Compound & Symmetry & System & Functional & Shortest Cl-Si interatomic distance [Å] & Shortest Cl-Co interatomic distance [Å] & Distance from Cl to the nearest ideal Co lattice site (vacant) [Å] \\
\hline
CoSi & P2$_1$3 & Cl bound to the Co vacancy, Cl coordinated by 5 Si and 2 Co & DFT (r2SCAN) & 2.15 & 2.17 & 0.72 \\